MoZrTe8 (P422) / PBE / density of states within about 0.2 eV of the Fermi level 0.282 states/eV per atom
SnSi2Ge3 (Cm), neutral vacant germanium site (site 4 of 4), periodic cell with 36 atoms / HSEsol (remark: doubtful) / net spin moment of the cell 0.000 μB